formula, symmetry, case, theory, remark, result
monoclinic Zr2NiGeSi, C2/m, -1.2% biaxial strain in the (001) plane, hybrid DFT (HSE06), -, calculated band gap 0.00 eV
monoclinic Hf2ZrNbO8, C2/m, -, SevenNet-l3i5 (machine-learned potential), -, shear modulus (Hill average) 75.09 GPa; Young's modulus (Hill average) 201.3 GPa; Poisson's ratio (Hill average) 0.340; longitudinal speed of sound in a polycrystal 6.543 km/s; transverse speed of sound in a polycrystal 3.219 km/s; elastic Debye temperature 460.3 K
hexagonal ZrCo6Ge4Si2, P-6m2, +1% biaxial strain in the (0001) plane, PET-OMat-S (machine-learned potential), -, "energy relative to the unstrained cell 2.761 meV/atom; mean in-plane stress, positive in tension 3.354 GPa"
tetragonal BaLuCuCoO5, P4mm, -, DFT (LDA), -, density of states within about 0.2 eV of the Fermi level 0.521 states/eV per atom; largest spin moment on one atom 0.000 μB
SnGeSSe3, P21/m, -, HSE12, -, calculated smallest direct gap 1.302 eV
SiF4, I-43m, -, vdW-DF-cx, -, shear modulus (Hill average) 3.74 GPa; Young's modulus (Hill average) 9.65 GPa; elastic constant C11 9.20 GPa; elastic constant C12 6.91 GPa; elastic constant C44 7.78 GPa
rhombohedral RbInBiH, R3m, -, DFT (r2SCAN), doubtful: the gap is so narrow that the bands may be inverted, mean electron effective mass 0.02 m_e
CrB-type ScSi, Cmcm, +2% biaxial strain in the (100) plane, WC, -, volume 18.2 Å³/atom
Pb3Sb2O8, C2/m, +3% biaxial strain in the (001) plane, rev-vdW-DF2, -, mean electron effective mass 0.36 m_e
PbSi6CGe6, Cm, -, DFT (r2SCAN), -, volume 20.4 Å³/atom
tetragonal Ba6MgCu, I4/mmm, -, hybrid DFT (HSE06), -, density of states within about 0.2 eV of the Fermi level 1.152 states/eV per atom; shear modulus (Hill average) 7.65 GPa; Young's modulus (Hill average) 18.58 GPa; elastic constant C11 18.97 GPa; elastic constant C12 8.08 GPa; elastic constant C13 6.35 GPa
rhombohedral Bi2AsS, R-3m, -, N12, -, volume 25.3 Å³/atom